We ran HSE06 on r2SCAN geometries on an O atom (bonded to 1 In, 1 Ga and 1 Zn at 1.83 to 2.10 Å) in reduced-density amorphous InGaZnO<sub>4</sub> (ρ = 4.75 g cm⁻³) (defect-free, quenched sample 4) (remark: such values missed their lab check; a learned potential made the glass) and found that its ¹⁷O NMR quadrupolar coupling parameter C_Q is 5.78 MHz.